Calculated properties

compound	symmetry	case	method	remark	result
non-crystalline In-Zn oxide of metal composition In:Zn = 1:1	-	O atom (bonded to 2 In and 2 Zn; 3.80 Å from the defect) at an O vacancy holding one H (charge +1; as H on metal; the missing O was bonded to 2 In and 1 Zn; nearest metals Zn at 1.9 Å, In at 1.9 Å, In at 2.1 Å, Zn at 3.4 Å and Zn at 3.5 Å)	r²SCAN	not checked against measurements; a learned potential made the glass; without the cell's charged background, about 0.2 eV higher per unit of positive charge; with the core hole its sign may differ	initial-state O 1s binding energy relative to the average for oxygen in the defect-free film 0.14 eV; O 1s binding energy shift without final-state effects, relative to the same atom in the absence of the defect 0.00 eV
the reaction Si3H8* → SiH3SiH2SiH2* + H* on Ni-terminated δ-Ni2Si(100) (axes b < a < c)	-	-	rev-vdW-DF2	this method missed its lab check; the barrier may be too low, as DFT didn't follow the whole path; it probably has a faster way to split	transition-state energy relative to the gas-phase reactant -3.47 eV
monoclinic HZO (HfZrO4)	No. 7	Al_Hf defect, polar orthorhombic phase, Hf and Zr in alternate (001) planes, charge 0, spin 1/2, about C1 symmetry, nucleus: Zr with 7 O at 2.01 to 2.40 Å, 2.4 Å from the atom with the most spin	PBEsol on HSE06 geometries	a lower, rearranged state exists	⁹¹Zr quadrupole coupling constant CQ -46.1 MHz; spin-up minus spin-down electron count in the atom's Voronoi cell -0.006 electrons
an O vacancy near the interface of amorphous HfO2 on amorphous Al2O3	-	0.1 Å into the amorphous Al2O3 from interface 1, total charge +1, reaction: H in the O vacancy → the vacancy + H on a nearby anion	HSE06	one path at one site in one model; not checked against measurements	activation energy of the forward reaction 2.07 eV; ETS − EFS 0.13 eV; ΔE = E_final − E_initial 1.94 eV
clean InP(001)-2×4 with mixed dimers	-	reaction In(CH3)3(g) → In(CH3)2* + CH3* (dissociative adsorption; In(CH3)2 goes to the P atom and CH3 to the In atom) at the two atoms of one dimer (bare In and bare P), 2.77 nm² cell	RPBE//r2SCAN+rVV10	r2SCAN+rVV10 missed its lab check on barriers	forward reaction barrier from the adsorbed state 0.26 eV; apparent barrier referenced to separated reactants 0.11 eV; energy barrier of the reverse step 0.78 eV
clean Co(0001)	-	O atom (in CO; bonded to C) of the adsorbed product of the step Ru(dmbd)(CO)3 → Ru(dmbd)(CO)2* + CO* (dmbd = 2,3-dimethylbutadiene), 1.19 nm⁻² coverage	PBEsol ΔSCF on r2SCAN+rVV10 geometries	not checked against measurements; the product may have lower forms	ΔEB(O 1s) with Φ of the adsorbate-free surface added, referenced to the O site bonded to C in gaseous Ru(2,3-dimethylbutadiene)(CO)3 -3.25 eV
Ti_Hf substitutional defect in the TiN(001)/m-HfO2(010)/TiN(001) heterostructure with 3.7 O/nm² in excess	-	N = 9.4×10¹³ cm⁻², m-HfO2 site coordinated to 6 O, 3.2 Å from the electrode's outermost plane at interface 1	LAK	one site in one model	change in the electrode's Bader electron count caused by the defect 0.04; Q_Bader(Ti) 2.37 e
Li + Be system (two neutral atoms in free space)	-	lowest electronic state obtained, classical binary collision, repulsive part of the potential only, energy in the centre-of-mass frame	scalar-relativistic CCSD(T)	not checked against measurements	MTCS at 100 eV 0.693 Å²; MTCS at 300 eV 0.270 Å²; MTCS at 1000 eV 0.0692 Å²
gaseous ZnH	-	name: zinc monohydride	binary-encounter-Bethe (BEB) theory on Hartree-Fock orbitals with an ωB97M-V threshold	not checked against measurements	total electron impact ionisation cross-section at 8 eV 0.0255 Å²; total electron impact ionisation cross-section at 10 eV 0.402 Å²; total electron impact ionisation cross-section at 12 eV 0.803 Å²; total electron impact ionisation cross-section at 15 eV 1.49 Å²; total electron impact ionisation cross-section at 20 eV 2.32 Å²; total electron impact ionisation cross-section at 30 eV 3.27 Å²
N + Ne system (two neutral atoms in free space)	-	μ < 0 if Ne is δ−, lowest-energy electronic solution found	scalar-relativistic r2SCAN	-	permanent dipole moment (PDM) at R = 0.7 Å 5.37 D; permanent dipole moment (PDM) at R = 0.8 Å 5.00 D; permanent dipole moment (PDM) at R = 0.9 Å 4.57 D; permanent dipole moment (PDM) at R = 1 Å 4.18 D; permanent dipole moment (PDM) at R = 1.1 Å 3.76 D; permanent dipole moment (PDM) at R = 1.2 Å 3.30 D
Al in place of one Ir atom 4.4 Å below the Al/Ir-terminated IrAl(110) surface	-	-	rev-vdW-DF2	-	height h of Al above the top atoms of the bare surface -4.31 Å; distance of Al from the ideal lattice position 0.12 Å; r(Al–Al) to the nearest neighbouring Al atom 2.68 Å; d_min(Al–Ir) 2.83 Å; QTAIM charge of Al 1.39 e; maximum host-atom displacement 0.13 Å
gaseous Fe(OH)2	-	name: dihydroxoiron	B2GP-PLYP-D3(BJ)//ωB97X-D3(BJ)	not checked against measurements	first vertical ionization energy 9.48 eV; first adiabatic ionization energy 9.16 eV
zinc-blende BP	F-43m	Cu on B's site	DD-RSH-CAM	less sure for a partly filled d or f shell; this method missed its lab check	(0/+) charge transition level above the VBM 0.38 eV; (0/+) charge transition level below the CBM 1.57 eV; (-/0) charge transition level above the VBM 0.81 eV; (-/0) charge transition level below the CBM 1.15 eV; (2-/-) charge transition level above the VBM 1.60 eV; (2-/-) charge transition level below the CBM 0.35 eV
surface-hydroxylated m-HfO2(-111) (2.3 OH_t and 2.3 OH_br per nm²)	-	C atom (bonded to H, O and C, and to O of the surface) of intact adsorbed MeCHO, 0.76 nm⁻² coverage	HSE06 ΔSCF on r2SCAN+rVV10 geometries	its lab check passed, but had no case like this; a bond of the surface opens	C 1s core-level binding energy (CLBE, from the surface's pre-adsorption vacuum level, aligned to one measured peak) 292.52 eV
the gas-phase ion-pair formation e⁻ + GaF3(OMe2) → GaF2(OMe2)⁺ + F⁻ + e⁻	-	-	B2GP-PLYP-D3(BJ)//ωB97X-D3(BJ)	not checked against measurements	thermodynamic threshold (T = 0 K) 9.22 eV
alpha-aluminum oxide	-	Ge_Al defect, defect charge -3, with off-site relaxation of Ge, no phonon scattering by electrons or holes, mean over crystal directions	PBEsol (partly with r2SCAN force constants) + T-matrix and Boltzmann transport	the same calculation in r2SCAN missed its lab check on dopants that give free carriers; the defect's scattering is probably a little low; may not be converged in the phonon mesh	lattice thermal conductivity κL (300 K, 1e17 defects/cm³) 36.4 W/mK; lattice component of the thermal conductivity at room temperature with 1 × 10¹⁸ defects per cm³ 36.0 W/mK; phonon contribution to the thermal conductivity at room temperature with 1 × 10¹⁹ defects per cm³ 32.9 W/mK; lattice thermal conductivity κL (300 K, 1e20 defects/cm³) 20.9 W/mK; κL at room temperature with 1 × 10²¹ defects/cm³ 8.31 W/mK
substitutional Al at the Co site 1.9 Å below the Co/Si-terminated CoSi2(110) surface	-	-	BEEF-vdW on rescaled rev-vdW-DF2 geometries	the same calculation in rev-vdW-DF2 missed its lab check on pure metals; metastable, as the impurity lies lower away from the site	reaction energy for substituting Al for Co, consuming solid Al and forming ferromagnetic solid Co 2.18 eV; segregation energy relative to the equivalent site 3.8 Å below the surface (negative if this site is favored) -0.07 eV
binding of NO3⁻ to [Cu(H2O)4]⁺ in water to form [Cu(NO3)(H2O)3] and H2O	-	ligand, in any protonation state: nitrate	ωB97M-V/SMD//B3LYP-D4 with 12 explicit outer waters	this method missed its lab check; the method's mean absolute error on like measurements is 1.8 log units	log₁₀ K_bind (25 °C) 0.1; ΔrG° at 25 °C -0.5 kJ/mol
cubic intermetallic LiIn	No. 227	relaxed using the r2SCAN functional	LAK	the lattice has imaginary phonons at 295 K in one or more functionals	ρ₀λ figure of merit in the constant-mean-free-path approximation 43.5 ×10⁻¹⁶ Ω m²
gaseous nitric acid (HNO3)	-	N atom (bonded to 3 O), in the isolated-molecule limit	PBEsol ΔSCF on r2SCAN+rVV10 geometries	-	N 1s CEBE (vs. vacuum, calibrated to one measured line) 414.21 eV; EB(N 1s) − EB(N 1s of N bonded to 3 H in gas-phase NH3) 8.69 eV
hexagonal intermetallic BaAg2	No. 191	relaxed using the r2SCAN functional	PBEsol + Boltzmann transport with a constant mean free path	the same calculation in r2SCAN missed its lab check	1/(e·abs(mean RH)) at 295 K 0.831 ×10²² cm⁻³; 295 K Hall mobility per nm of MFP 3.38 cm²/Vs
non-crystalline Ga-Zn oxide of metal composition Ga:Zn = 5:1	-	Ga atom (bonded to 5 O; 3.88 Å from the defect) at an O vacancy holding one H (charge -1; as H on metal; the missing O was bonded to 2 Ga and 1 Zn; nearest metals Ga at 1.2 Å, Ga at 1.8 Å, Zn at 2.5 Å, Ga at 3.3 Å and Ga at 3.3 Å)	HSE06 on r2SCAN geometries	such values missed their lab check; a learned potential made the glass; metals trap two of the electrons, and in HSE06 such forms are almost never as stable as charge +1	⁷¹Ga QCC (C_Q) 9.1 MHz
gas-phase formation of SiHClI2 and AlHCl2 from SiH2I2 and AlCl3 via ligand exchange	-	-	PW6B95-D3(BJ)//ωB97X-D3(BJ)	not checked against measurements	H(products) − H(reactants) at 298 K 55.8 kJ/mol
gaseous HfCl⁻	-	triplet, anion of: hafnium monochloride	B2GP-PLYP-D3(BJ)//ωB97X-D3(BJ)	the singlet is spin-contaminated, so the true gap is probably about twice this	singlet energy relative to the triplet (without ZPE) 0.13 eV